Simulation summary

| crystal | symmetry | system | theory | surface energy γ [J/m2] |
|---|---|---|---|---|
| RuRhAl2 | No. 225 | (111) surface | PBEsol | 2.99 |